{"compound": "Ba2ZrRuO6", "space_group": "Fm-3m", "method": "r²SCAN", "E_form [eV/atom]": -2.83}
{"compound": "MoP", "space_group": "P63/mmc", "method": "LAK", "remark": "doubtful: it includes the strain energy of another functional's geometry", "E_form [eV/atom]": -0.59}
{"compound": "MnZnSi2O6", "space_group": "C2/c", "method": "PBE+U", "E_form [eV/atom]": -2.72}
{"compound": "PbSiAs2", "space_group": "R3m, rhombohedral", "method": "PET-MAD-S 1.6+D3(BJ) (machine-learned potential)", "E_form [eV/atom]": 0.03}
{"compound": "CdMn3Te4", "space_group": "P-3m1, trigonal", "system": "FM state", "method": "vdW-DF-C09", "remark": "doubtful: it includes the strain energy of another functional's geometry", "E_form [eV/atom]": 0.05}
{"compound": "Ba2AlNbO6 (barium aluminum niobate)", "space_group": "P4/mmm, tetragonal", "method": "r²SCAN", "remark": "doubtful: it includes the strain energy of another functional's geometry", "E_form [eV/atom]": -3.12}
{"compound": "TaNb3S8", "space_group": "P-6m2", "method": "r²SCAN", "remark": "doubtful: it includes the strain energy of another functional's geometry", "E_form [eV/atom]": -1.20}
{"compound": "TaN (tantalum mononitride)", "space_group": "P63/mmc, hexagonal", "method": "SevenNet-l3i5 (machine-learned potential)", "E_form [eV/atom]": -1.10, "experiment": "TaN (phase not stated): formation enthalpy = -58.2 kcal/mol (298 K)"}
{"compound": "ScInO3", "space_group": "R3c", "method": "PW91", "E_form [eV/atom]": -2.58}
{"compound": "VHfCN", "space_group": "R3m, rhombohedral", "method": "PET-OMAD-S (machine-learned potential)", "E_form [eV/atom]": -1.14}
{"compound": "ZrSnSe4", "space_group": "P-3m1, trigonal", "method": "r2SCAN+D3(BJ)", "E_form [eV/atom]": -1.01}
{"compound": "In4GaAlN6", "space_group": "Cm, monoclinic", "method": "LDA", "E_form [eV/atom]": -0.64}
{"compound": "WGeC2", "space_group": "P3m1, trigonal", "method": "r2SCAN+rVV10", "remark": "doubtful: it includes the strain energy of another functional's geometry", "E_form [eV/atom]": 0.51}
{"compound": "K5AgTe3", "space_group": "P-62m, hexagonal", "method": "PET-MAD-S 1.6 (machine-learned potential)", "E_form [eV/atom]": -0.98}
{"compound": "TiMo", "space_group": "Cmme, orthorhombic", "method": "GGA-PBEsol", "remark": "doubtful: it includes the strain energy of another functional's geometry", "E_form [eV/atom]": -0.02}
{"compound": "Ho3Mn4Ga4", "space_group": "I-43m, cubic", "method": "GGA-PBE", "E_form [eV/atom]": -0.24}
{"compound": "Ba2CaAs2", "space_group": "Cmc21, orthorhombic", "method": "GGA-PBEsol", "E_form [eV/atom]": -1.15}
{"compound": "ordered Sc0.5Ga0.5N", "space_group": "C2/m, monoclinic", "method": "GGA-PBE", "E_form [eV/atom]": -0.91}
{"compound": "V2WC3", "space_group": "P-62c, hexagonal", "method": "LAK", "E_form [eV/atom]": -0.10}
{"compound": "ordered LiTa0.5Nb0.5S3", "space_group": "R3, rhombohedral", "method": "PET-OMat-S (machine-learned potential)", "E_form [eV/atom]": -0.94}
{"compound": "ordered BaZr0.5Ti0.5Te3", "space_group": "P-3m1, trigonal", "method": "PET-OMAD-S (machine-learned potential)", "E_form [eV/atom]": -1.13}
{"compound": "SnIn", "space_group": "Imma, orthorhombic", "method": "vdW-DF2", "remark": "doubtful: it relaxed to a cell whose proportions differ from the given one's by over 8%", "E_form [eV/atom]": 0.08}
{"compound": "WMoS4", "space_group": "Pmma", "method": "r2SCAN+rVV10", "remark": "doubtful: it includes the strain energy of another functional's geometry", "E_form [eV/atom]": -1.02}
{"compound": "WPBr", "space_group": "P-6m2", "method": "PBE+D3(BJ)", "E_form [eV/atom]": 0.11}
{"compound": "Rb2AuInI6", "space_group": "Fm-3m, cubic", "method": "SCAN", "remark": "doubtful: it includes the strain energy of another functional's geometry", "E_form [eV/atom]": -1.01}
{"compound": "HfZrAlN3", "space_group": "P3m1, trigonal", "method": "GGA-PBE", "E_form [eV/atom]": -1.42}
{"compound": "ZrPtSi", "space_group": "F-43m, cubic", "method": "PET-OMat-S+D3(BJ) (machine-learned potential)", "E_form [eV/atom]": -1.02}
{"compound": "TaNb5C6", "space_group": "P-6, hexagonal", "method": "MACE-MPA-0 (machine-learned potential)", "E_form [eV/atom]": -0.09}
{"compound": "ordered Ge0.4375Si0.5625", "space_group": "P3m1, trigonal", "method": "PET-MAD-S 1.6 (machine-learned potential)", "E_form [eV/atom]": 0.02}
{"compound": "Mg2Cu3O5", "space_group": "I-4m2, tetragonal", "method": "GGA-PBEsol", "E_form [eV/atom]": -1.34}
{"compound": "AlB7N8", "space_group": "Pmm2, orthorhombic", "method": "r2SCAN+D3(BJ)", "E_form [eV/atom]": -1.24}
{"compound": "HfZrS4", "space_group": "I41/a", "method": "GGA-PBEsol", "E_form [eV/atom]": -1.42}